Calculated properties

DFT-PBEsol predicts that LiBaAs [P-6m2] has a m$_{e}$* of 0.12 m0.

DFT-PBE gives Ca$_{2}$ZnN$_{2}$ [I4/mmm, no. 139] a m$_{e}$* of 1.23 m0.

Experimentally, InP (F-43m) at ambient pressure has an electron mass of 0.077 m_e (conductivity). DFT-PBEsol gives indium(III) phosphide (at 3 GPa) a m$_{e}$* of 0.06 m0.

In the lab, SiC (α, P63mc) shows an electron mass of 0.6 m_e (averaged effective mass). RPBE gives 2H-silicon carbide [P6$_{3}$mc, no. 186] a m$_{e}$* of 0.37 m0.